Calculated properties

crystal & symmetry & case & theory & remark & result \\
\hline
Ba2PtSi & Amm2 & Rb substituting for Ba (next to 6 Ba, 3 Pt and 4 Si), 1 in 16 & DFT (r2SCAN) & - & mean density of states in a window of roughly ±0.4 eV centred on E$_F$ 0.541 states/eV per atom \\
δ-AuSn & P6$_3$/mmc & Pb$_{\mathrm{Au}}$ defect, 1 in 16 & BEEF-vdW & - & mean density of states in a window of roughly ±0.4 eV centred on E$_F$ 0.381 states/eV per atom \\
C$_4$Sc$_2$Ta$_3$ & C2/m & - & DFT (r2SCAN) & - & mean density of states in a window of roughly ±0.4 eV centred on E$_F$ 0.289 states/eV per atom \\
La8Ge3AsTe4 & R-3m & neutral Te vacancy (site 1 of 2), 32-atom cell & DFT (PBEsol) & - & mean density of states in a window of roughly ±0.4 eV centred on E$_F$ 0.418 states/eV per atom \\
NbO$_{12}$Ti$_5$ & C2/m & V$_{\mathrm{Ti}}^{×}$ defect (site 2 of 3), 36-atom cell & DFT (PBEsol) & - & mean density of states in a window of roughly ±0.4 eV centred on E$_F$ 0.388 states/eV per atom \\
zirconium monophosphide & R3m & V$_{\mathrm{P}}^{×}$ defect (site 1 of 2), 28-atom cell & DFT (r2SCAN) & - & mean density of states in a window of roughly ±0.4 eV centred on E$_F$ 0.375 states/eV per atom \\
HfSe$_8$TaZr$_2$ & P2/m & - & DFT (r2SCAN) & - & mean density of states in a window of roughly ±0.4 eV centred on E$_F$ 0.293 states/eV per atom \\
Nb5S2 & P-1 & neutral C interstitial, 28-atom cell & WC & - & mean density of states in a window of roughly ±0.4 eV centred on E$_F$ 0.710 states/eV per atom \\
PPt$_5$Ti & P4/mmm & S$_{\mathrm{P}}$ defect, 1 in 4 & r²SCAN+SOC & - & mean density of states in a window of roughly ±0.4 eV centred on E$_F$ 0.591 states/eV per atom \\
FeMnNiPt & Imm2 & Li$_{\mathrm{Ni}}$ defect, 1 in 8 & DFT (PBEsol) & - & mean density of states in a window of roughly ±0.4 eV centred on E$_F$ 1.251 states/eV per atom; spin polarization near E$_F$ -1.22 %; M$_{tot}$ per cell 0.481 μB; maximum site-projected spin moment 2.813 μB \\
As$_5$BiY$_6$ & C2/m & O$_{\mathrm{i}}^{×}$ defect, 36-atom cell & DFT (r2SCAN) & - & mean density of states in a window of roughly ±0.4 eV centred on E$_F$ 0.095 states/eV per atom \\
Cu$_5$Ru & C2/m & C$_{\mathrm{i}}^{×}$ defect, 30-atom cell & DFT (PBEsol) & - & mean density of states in a window of roughly ±0.4 eV centred on E$_F$ 0.478 states/eV per atom \\
CoO$_2$Pd delafossite & - & C$_{\mathrm{i}}^{×}$ defect, 28-atom cell & hybrid DFT (HSE06) & - & mean density of states in a window of roughly ±0.4 eV centred on E$_F$ 0.106 states/eV per atom \\
Rh$_2$Ta & Pnma & - & r²SCAN-L & - & mean density of states in a window of roughly ±0.4 eV centred on E$_F$ 0.568 states/eV per atom \\
Hf2TaNb3C6 & P-3m1 & neutral C vacancy (next to 3 Hf and 3 Nb), 48-atom cell & vdW-DF3-opt2 & - & mean density of states in a window of roughly ±0.4 eV centred on E$_F$ 0.325 states/eV per atom \\
Ti2W3N5 & P-6m2 & O substituting for N (site 2 of 3), 1 in 20 & hybrid DFT (HSE06) & - & mean density of states in a window of roughly ±0.4 eV centred on E$_F$ 0.252 states/eV per atom \\
RhRu$_5$ & C2/m & V$_{\mathrm{Ru}}^{×}$ defect (site 3 of 5), 36-atom cell & hybrid DFT (HSE06) & - & mean density of states in a window of roughly ±0.4 eV centred on E$_F$ 0.715 states/eV per atom \\
MnRh$_2$Zr & Fm$\bar{3}$m & - & DFT (PBEsol) & - & mean density of states in a window of roughly ±0.4 eV centred on E$_F$ 0.475 states/eV per atom; spin polarization near E$_F$ -23.35 %; maximum site-projected spin moment 3.899 μB \\
CoP$_2$SrV & I$\bar{4}$m2 & Cu$_{\mathrm{Co}}$ defect, 1 in 5 & DFT (r2SCAN) & - & mean density of states in a window of roughly ±0.4 eV centred on E$_F$ 0.550 states/eV per atom; spin polarization near E$_F$ -5.06 %; M$_{tot}$ per cell 9.575 μB; maximum site-projected spin moment 1.260 μB \\
GeIrTa & P$\bar{4}$3m & - & hybrid DFT (HSE06) & doubtful: the average over energy may be far from the value at the Fermi level itself, and can even change the other way & mean density of states in a window of roughly ±0.4 eV centred on E$_F$ 0.311 states/eV per atom \\
Cr$_2$InMo$_3$V$_6$ & Immm & - & r²SCAN+rVV10 & - & mean density of states in a window of roughly ±0.4 eV centred on E$_F$ 0.768 states/eV per atom; ΔE$_{mix}$ vs. Immm V$_6$Cr$_5$In and Immm V$_6$Mo$_5$In 6.127 meV per atom \\
CoHfRh$_2$ & P4/mmm & Hf$_{\mathrm{Co}}^{×}$ defect, 32-atom cell & DFT (PBEsol) & doubtful: it relaxed to a cell whose proportions differ from the given one's by over 8% & mean density of states in a window of roughly ±0.4 eV centred on E$_F$ 1.007 states/eV per atom; spin polarization near E$_F$ -14.23 %; M$_{tot}$ per cell 4.5 μB; maximum site-projected spin moment 1.133 μB \\
NiAs-type aluminum phosphide & - & Re$_{\mathrm{Al}}$ defect, 1 in 24 & SOGGA & - & mean density of states in a window of roughly ±0.4 eV centred on E$_F$ 0.246 states/eV per atom \\
NiSi$_3$Zr$_2$ & Fmmm & Sc$_{\mathrm{Zr}}$ defect (next to 2 Ni and 10 Si), 1 in 8 & optB86b-vdW & - & mean density of states in a window of roughly ±0.4 eV centred on E$_F$ 0.317 states/eV per atom \\
Cu$_{15}$GaPt$_{16}$ & R$\bar{3}$m & - & hybrid DFT (HSE06) & - & mean density of states in a window of roughly ±0.4 eV centred on E$_F$ 0.350 states/eV per atom \\
Cu$_2$O$_3$Sr & Cmmm & - & HISS & - & mean density of states in a window of roughly ±0.4 eV centred on E$_F$ 0.234 states/eV per atom \\
Pd2NiTe6 & P-31m & neutral Te vacancy, 27-atom cell & hybrid DFT (HSE06) & - & mean density of states in a window of roughly ±0.4 eV centred on E$_F$ 0.400 states/eV per atom \\
Si7C3 & I-4m2 & neutral Si vacancy (site 3 of 4), 50-atom cell & HSEsol & - & mean density of states in a window of roughly ±0.4 eV centred on E$_F$ 0.033 states/eV per atom \\
As$_4$CoFe & P2/m & - & DFT (r2SCAN) & doubtful: the average over energy may be far from the value at the Fermi level itself, and can even change the other way & mean density of states in a window of roughly ±0.4 eV centred on E$_F$ 0.204 states/eV per atom \\
FeRu$_5$Sn$_6$ & C2/m & - & DFT (r2SCAN) & - & mean density of states in a window of roughly ±0.4 eV centred on E$_F$ 0.609 states/eV per atom; spin polarization near E$_F$ -30.34 %; maximum site-projected spin moment 2.898 μB \\
Mn$_2$SiTa & Fm$\bar{3}$m & - & hybrid DFT (HSE06) & doubtful: the cells may be in different spin or electronic states, so their differences needn't come from the stated change & mean density of states in a window of roughly ±0.4 eV centred on E$_F$ 0.453 states/eV per atom; maximum site-projected spin moment 0.771 μB \\
Mo$_3$NbSSe$_7$ & P3m1 & Cu$_{\mathrm{i}}^{×}$ defect, 36-atom cell & N12 & - & mean density of states in a window of roughly ±0.4 eV centred on E$_F$ 0.302 states/eV per atom \\